Computed values

With r2SCAN+rVV10, we obtain for Rh(NH₃)₃Cl₃ (P2₁/m) an effective mass of electrons of 2.40 m_0.
Calculations on NaCuUS₃ (Cmcm) with r2SCAN yield an effective mass of electrons of 2.70 m_0.
With r2SCAN, we obtain for Li4TeS (P4/mmm) an effective mass of electrons of 0.39 m_0.
Calculations on Ba₂NbWO₆ (Fm3̄m) with r2SCAN+U yield an effective mass of electrons of 0.70 m_0.
Calculations on Rb₂Co₂RhS₄ (Fmmm) with r2SCAN yield an effective mass of electrons of 1.20 m_0.
With r2SCAN, we obtain for RbNa(BF₄)₂ (R3̄m) an effective mass of electrons of 0.59 m_0.
Calculations on C₁₈H₁₅Cl₂NO₃ (P1̄) with r2SCAN+rVV10 yield an effective mass of electrons of 3.10 m_0.
Calculations on CaSn(SO₄)₂ (P3̄m1) with r2SCAN yield an effective mass of electrons of 1.70 m_0.